Calculations on CsZnP (P63/mmc) with SCAN+rVV10 yield an E_f of -0.51 eV per atom.

With r²SCAN, we obtain for LuScSe2 (No. 187) (SL with (m, n) = (2, 2)) an E_f of -1.82 eV per atom.

Calculations on NbTiWCo (No. 99) with LDA yield a theoretical VBM–CBM gap of 0.00 eV.

With mBEEF, we obtain for NbAs (I41md) (remark: doubtful: it includes the strain energy of another functional's geometry) an E_f of -0.74 eV per atom.

With HSE06, we obtain for ordered CaCd0.5Zn0.5Se2 (No. 25) an atomic volume of 30.5 Å3/atom.

With LDA+U, we obtain for ordered AmOBr0.5Cl0.5 (No. 99) (SL with (m, n) = (1, 1)) a net spin moment of 2.00 μ_B/atom.

With MS-PBEl, we obtain for MgAgHf2Zr2Pd2 (No. 99) (SL with (m, n) = (2, 2)) a near-Fermi-level density of states (DOS, window half-width ≈ 0.4 eV) of 0.548 states/eV per atom.

Calculations on antiperovskite Ca3SnO (Pm-3m) with HSE06 yield an E_f of -1.68 eV per atom.